DFT results

We ran r2SCAN on Sc3IF8 (Amm2) and found that its volumetric mass density is 2.92 g/cm3, its E_hull (compound itself excluded from the hull) is 25 meV per atom and its energy of cohesion is 5.62 eV/atom. When trigonal Hg3Cd3Sb2Br6 (P-3m1) (temperature: 300) is calculated with Boltzmann equation in PET-MAD, on a structure that the potential relaxed and DFT didn't, the ratio of coherences' conductivity κC to total lattice thermal conductivity at 300 K (Boltzmann equation, machine-learned force field) is 17 %, the Γ_4ph/Γ_total of heat-carrying modes (300 K, BTE, ML potential) is 14 % and the phonon mean free path at 50% cumulative lattice thermal conductivity at 300 K (BTE, machine-learning potential) is 14.4 nm. We ran HSE06 on rhombohedral CsMoReO7 (R3) and found that its calculated Eg (direct) is 4.76 eV. When tetragonal HfGeS (P4/nmm) (wavelength: 633, thickness: 10) is calculated with r²SCAN, from the optical spectrum, the plasma frequency of the Drude term is 3.17 eV. When HgZnCr2O8 (P-1) is calculated with r²SCAN+rVV10, the average volume per atom is 13.4 Å³/atom. We ran HSE06, intrinsic part, bands filled at 300 K on YPt3H (Pm-3m) and found that its spin-Hall conductivity (SHC) at the HSE06 level is -86 ħ/e S/cm and its HSE06 spin Hall conductivity with spin polarization parallel to the spin current is 0 ħ/e S/cm. We ran r²SCAN+D4 on tetragonal platinum(II) sulfide and found that its heat of formation is -0.55 eV/atom. When it is measured, the formation enthalpy is -81.6 kJ/mol (cooperite). We ran r²SCAN+rVV10 on rhombohedral thorium(IV) nitride (R-3m) and found that its lowest zone-center optical phonon frequency is 64 1/cm, its highest zone-centre phonon wavenumber with the longitudinal-optical (LO) correction is 633 1/cm and its mean wavenumber of the polar vibrational modes is 206 1/cm. When trigonal RbNaTeCl6 (P312) is calculated with r²SCAN+rVV10, the volumetric mass density is 2.58 g/cm3, the E_hull (compound itself excluded from the hull) is 42 meV per atom and the energy of cohesion is 2.81 eV/atom. We ran r²SCAN+rVV10 on trigonal HgAsO3 (P-31m) (remark: without LO-TO splitting) and found that its highest-frequency Γ mode without LO–TO splitting is 744 1/cm. We ran r2SCAN on trigonal Hf3NbPb2C2 (P3m1) and found that its calculated band gap Eg is 0.00 eV. When rhombohedral KMg4As3 (R-3m) is calculated with r²SCAN+rVV10 with independent particles and r²SCAN+rVV10's gap, the high-frequency dielectric constant ε∞ in the independent-particle approximation is 7.36 and the spread of the absorption onset energy E_onset between polarisations is 0.21 eV. We ran HSE06 on trigonal Na7S2Cl3 (P3m1) and found that its calculated Eg (direct) is 3.74 eV. We ran phonons alone in r²SCAN, at 300 K on Li2BeSi (R-3m) and found that its electronic mean free path ℓ at T = 300 K calculated with r²SCAN is 16.0 nm. When orthorhombic Y2ScB2N3 (Cmmm) is calculated with r2SCAN, the total magnetic moment per atom is 0.00 Bohr magnetons per atom. When tetragonal Ti2Ni2In (P4/mbm) is calculated with r²SCAN+rVV10, the calculated band gap Eg is 0.00 eV.